Simulation summary

[r2SCAN+rVV10] Sr2Mg2As3 in C2/m: dNN(As–As) = 2.51 Å, nearest-neighbour Mg–As distance = 2.60 Å, nearest-neighbour Sr–As distance = 3.13 Å
[r²SCAN] orthorhombic SnTaTi₂ in Cmcm, no. 63: nearest-neighbour Ti–Ta distance = 2.76 Å, nearest-neighbour Ti–Sn distance = 2.81 Å
[r²SCAN] hexagonal B₇Mg₂Rh₁₂ in P6̄, no. 174: nearest-neighbour Rh–B distance = 2.05 Å, nearest-neighbour Mg–Rh distance = 2.70 Å
[r²SCAN] CsSi in I41/acd: dNN(Si–Si) = 2.41 Å, nearest-neighbour Cs–Si distance = 3.74 Å
[r²SCAN] tetragonal AuLa₂Pt₃Zn₄ in P4̄m2, no. 115: nearest-neighbour Pt–Zn distance = 2.50 Å, nearest-neighbour Au–Zn distance = 2.56 Å, nearest-neighbour La–Pt distance = 3.27 Å
[r²SCAN] hexagonal InPdY in P6̄2m, no. 189: nearest-neighbour Pd–In distance = 2.76 Å, nearest-neighbour Y–Pd distance = 3.01 Å
[r2SCAN+rVV10] monoclinic PbRbS₄V in P2₁/m, no. 11: nearest-neighbour V–S distance = 2.14 Å, nearest-neighbour Pb–S distance = 2.89 Å, nearest-neighbour Rb–S distance = 3.34 Å
[r²SCAN] monoclinic CoIr₂Ni in C2/m, no. 12: nearest-neighbour Ni–Ir distance = 2.58 Å, nearest-neighbour Co–Ir distance = 2.59 Å
[r²SCAN] monoclinic AgO₆V₂ in C2/c, no. 15: nearest-neighbour V–O distance = 1.63 Å, nearest-neighbour Ag–O distance = 2.09 Å
[r2SCAN+rVV10] rhombohedral Cl₆HoRbTl₂ in R3, no. 146: nearest-neighbour Ho–Cl distance = 2.61 Å, nearest-neighbour Rb–Cl distance = 3.12 Å, nearest-neighbour Tl–Cl distance = 3.12 Å
[r²SCAN] tetragonal barium indium niobate (Ba₂InNbO₆) in P4/mmm, no. 123: nearest-neighbour Nb–O distance = 1.93 Å, nearest-neighbour In–O distance = 2.07 Å, nearest-neighbour Ba–O distance = 2.85 Å
[r²SCAN] orthorhombic CuGeNi₁₄ in Amm2, no. 38: nearest-neighbour Ni–Ge distance = 2.46 Å, dNN(Ni–Ni) = 2.46 Å, nearest-neighbour Ni–Cu distance = 2.47 Å
[r²SCAN] monoclinic Ac₅O₁₂Ru₂ in C2/m, no. 12: nearest-neighbour Ru–O distance = 1.94 Å, nearest-neighbour Ac–O distance = 2.50 Å
[r2SCAN+rVV10] orthorhombic Cl₁₀Cs₄OOs₂ in Pbca, no. 61: nearest-neighbour Os–O distance = 1.80 Å, nearest-neighbour Os–Cl distance = 2.36 Å, nearest-neighbour Cs–Cl distance = 3.43 Å
[r²SCAN] BaPdMoO6 in P312: nearest-neighbour Mo–O distance = 1.92 Å, nearest-neighbour Pd–O distance = 2.00 Å, nearest-neighbour Ba–O distance = 2.69 Å
[r²SCAN] rhombohedral Au₄CaGa₂In in R3̄m, no. 166: nearest-neighbour Au–Ga distance = 2.56 Å, nearest-neighbour Au–In distance = 2.89 Å, nearest-neighbour Ca–Au distance = 3.14 Å
[r²SCAN] La3IrSn3Ge2 in P-62m: nearest-neighbour Ir–Sn distance = 2.84 Å, nearest-neighbour Sn–Ge distance = 3.04 Å, nearest-neighbour La–Ir distance = 3.13 Å
[r²SCAN] orthorhombic Ag₂CaZn in Pnma, no. 62: nearest-neighbour Ag–Zn distance = 2.63 Å, nearest-neighbour Ca–Zn distance = 3.04 Å
[r²SCAN] rhombohedral Am₂Ce₅O₁₃ in R3m, no. 160: nearest-neighbour Am–O distance = 2.21 Å, nearest-neighbour Ce–O distance = 2.30 Å
[r²SCAN] tetragonal Ge₂Hf₃ in P4/mbm, no. 127: dNN(Ge–Ge) = 2.63 Å, nearest-neighbour Hf–Ge distance = 2.73 Å
[r²SCAN] cubic MnRh₃ in Pm3̄m, no. 221: nearest-neighbour Mn–Rh distance = 2.69 Å
[r²SCAN] orthorhombic AlBa₂Ge in Amm2, no. 38: nearest-neighbour Al–Ge distance = 2.64 Å, nearest-neighbour Ba–Ge distance = 3.49 Å, nearest-neighbour Ba–Al distance = 3.53 Å
[r²SCAN] orthorhombic AgGa₃La₂ in Fmmm, no. 69: dNN(Ga–Ga) = 2.50 Å, nearest-neighbour Ag–Ga distance = 2.63 Å, nearest-neighbour La–Ag distance = 3.28 Å
[r²SCAN] monoclinic AcLiN₃Nb in C2/c, no. 15: nearest-neighbour Nb–N distance = 1.98 Å, nearest-neighbour Li–N distance = 2.20 Å, nearest-neighbour Ac–N distance = 2.78 Å